Computed values

Calculations on S<sub>4</sub>Tl<sub>2</sub>Zn<sub>3</sub> [#21] with r²SCAN yield a magnetic moment of 0.00 μB/atom.
With r2SCAN+rVV10, we obtain for UN [R-3m] a magnetic moment of 0.00 μB/atom.